Calculated properties

diamond cubic Si (Fd-3m, No. 227), germanium-zinc pair (Ge_Si–Zn_Si), charge +1, spin 3/2, about C3v symmetry, nucleus: Si with 4 Si at 2.36 Å, 5.92 Å from the atom with the most spin, mean of 3 alike
functional: r2SCAN on HSE06 geometries
remark: the ground state is unsure; probably depends on the cell's size; sensitive to the k-mesh
∫(ρ↑ − ρ↓) dV over the atom's Voronoi cell: 0.033 electrons

4H-SiC, boron-oxygen pair (B_C–O_i), 4H polytype, charge 0, spin 1/2, on the hexagonal site of C, about Cs symmetry, nucleus: Si with 1 O at 1.63 Å and 3 C at 1.85 Å, 2.68 Å from the atom with the most spin
functional: PBEsol on HSE06 geometries
remark: this charge is never the stable one
∫(ρ↑ − ρ↓) dV over the atom's Voronoi cell: 0.018 electrons

cubic GaP, phosphorus vacancy, charge +2, spin 1/2, about C3v symmetry, nucleus: P with 4 Ga at 2.31 to 2.39 Å, 2.31 Å from the atom with the most spin, mean of 3 alike
functional: r2SCAN on HSE06 geometries
remark: this charge is never the stable one
∫(ρ↑ − ρ↓) dV over the atom's Voronoi cell: 0.016 electrons

HfO2 (hafnium oxide) (Pca21, No. 29), hydrogen-hydrogen pair (H_i–H_i), charge +1, spin 1/2, about C1 symmetry, nucleus: Hf with 7 O at 2.03 to 2.27 Å, 4.65 Å from the atom with the most spin
functional: HSE06 hybrid DFT
remark: this charge is never the stable one; the electron may be partly the host's own
∫(ρ↑ − ρ↓) dV over the atom's Voronoi cell: 0.008 electrons
integrated s spin density inside the atomic PAW sphere: 0.001 electrons
d-projected spin magnetization within the atom's PAW sphere: 0.007 electrons